Simulation summary

HSEsol predicts that ordered Mg0.25Zn0.75S (space group P-43m) has a formation enthalpy of -1.1 eV/atom.
DFT-r2SCAN predicts that GdScSi (space group I4/mmm) has a formation enthalpy of -0.7 eV/atom.
DFT-r2SCAN gives Fe3Rh (space group Fm-3m) a formation enthalpy of -0.1 eV/atom.
DFT-r2SCAN gives Pb2TlCa (space group P42/mmc) a formation enthalpy of -0.4 eV/atom.
DFT-r2SCAN gives ZnCa3O (space group Imma) a formation enthalpy of -1.3 eV/atom.
r²SCAN+rVV10 predicts that MnCa4Se5 (space group I-4) has a formation enthalpy of -1.8 eV/atom.
Experimentally, RuSi (phase not stated) has a formation enthalpy of -67 kJ/mol, or -0.347 eV/atom (298 K). DFT-r2SCAN predicts that FeSi-type RuSi has a formation enthalpy of -0.7 eV/atom.
DFT-r2SCAN predicts that RhHf3 (space group I-42m) has a formation enthalpy of -0.4 eV/atom.
DFT-r2SCAN gives Zr4KSe8 (space group R-3m) a formation enthalpy of -1.6 eV/atom.
r²SCAN+rVV10 gives PbC4O4 (space group I4/mcm) a formation enthalpy of -0.7 eV/atom.
r²SCAN+rVV10 gives Cd3Mg2TeS4 (space group I-4m2) a formation enthalpy of -1.0 eV/atom.
DFT-r2SCAN predicts that Sr3SiO5 (space group P63mc) has a formation enthalpy of -3.2 eV/atom.
In the lab, AlLaO3 (R-3c) shows a formation enthalpy of -1801.6 kJ/mol, or -3.7345 eV/atom (perovskite, 298 K). r²SCAN0 gives rhombohedral AlLaO3 (space group R-3c) a formation enthalpy of -3.7 eV/atom.
DFT-r2SCAN predicts that ZnV (space group P4/mmm) has a formation enthalpy of -0.1 eV/atom.
DFT-HSE06 gives In2Mg3S6 (space group R3) a formation enthalpy of -1.2 eV/atom.
DFT-HSE06 predicts that LiNbO2 (space group P63/mmc) has a formation enthalpy of -2.5 eV/atom.
DFT-r2SCAN predicts that Ti2NiSi2 (space group C2/m) has a formation enthalpy of -0.8 eV/atom.
revTPSS predicts that InCu5Y12 (space group Immm) has a formation enthalpy of -0.2 eV/atom.
r²SCAN+rVV10 gives BiThTe (space group P4/nmm) a formation enthalpy of -1.1 eV/atom.
DFT-HSE06 predicts that Mg3TeO6 (space group R-3) has a formation enthalpy of -2.2 eV/atom.
DFT-r2SCAN predicts that Pt2KS3 (space group R-3m) has a formation enthalpy of -0.8 eV/atom.
r²SCAN+rVV10 gives Mo2Ta (space group Fd-3m) a formation enthalpy of 0.1 eV/atom.
DFT-HSE06 gives Be2CaTe3 (space group Cc) a formation enthalpy of -0.8 eV/atom.
DFT-HSE06 predicts that ordered Cd0.5Zn0.5S (space group P-4m2) has a formation enthalpy of -0.9 eV/atom.